Calculated properties

We ran MACE-MPA-0 (machine-learned potential) on Ta2Ti2GeSi [P4mm] (on the lattice of Zr2Ti2GeSi) (remark: without LO-TO splitting) and found that its highest optical phonon frequency at Γ is 295 cm-1. We ran r2SCAN meta-GGA on CoMo2Ti3 [P4/mmm] (remark: without LO-TO splitting) and found that its highest optical phonon frequency at Γ is 304 cm-1. When Cd2RaP2 [P-3m1] is calculated with PET-MAD-S 1.6 (machine-learned potential) (remark: without LO-TO splitting), the highest optical phonon frequency at Γ is 286 cm-1. We ran HSE06 hybrid DFT on ZnPdRhLi [F-43m] (remark: without LO-TO splitting) and found that its highest optical phonon frequency at Γ is 407 cm-1. We ran r2SCAN meta-GGA on ZnMgLa2N [P4/mmm] (external pressure of 1.5 GPa) (remark: without LO-TO splitting) and found that its highest optical phonon frequency at Γ is 543 cm-1. When HfS3 [P2_1/m] (strained +3.6% in shear between [100] and [010]) is calculated with rVV10 (remark: without LO-TO splitting), the highest optical phonon frequency at Γ is 491 cm-1. In experiments on unstrained HfS3 (P21/m), the highest zone-centre phonon is 524 cm⁻¹ (298 K, Ag mode, Raman). When As3PSe6 [Pm] is calculated with r2SCAN+D3(BJ) (remark: without LO-TO splitting), the highest optical phonon frequency at Γ is 346 cm-1. When Ga2Y [Cmcm] is calculated with PET-OMAD-S (machine-learned potential) (remark: without LO-TO splitting), the highest optical phonon frequency at Γ is 212 cm-1. We ran DFT (PBEsol) on SnPbSe2 [R3m] (remark: without LO-TO splitting) and found that its highest optical phonon frequency at Γ is 153 cm-1. We ran rVV10 on TeSe2 [C2] (-3% [010] uniaxial strain) (remark: doubtful: it relaxed to a cell whose proportions differ from the given one's by over 8%; without LO-TO splitting) and found that its highest optical phonon frequency at Γ is 164 cm-1. When MgCsAs [P4/nmm] is calculated with DFT-LDA (remark: without LO-TO splitting), the highest optical phonon frequency at Γ is 296 cm-1. We ran DFT (PBEsol) on ZnLa2Ca [P4/mmm] ((100) plane strained biaxially by -1.6%) (remark: without LO-TO splitting) and found that its highest optical phonon frequency at Γ is 146 cm-1.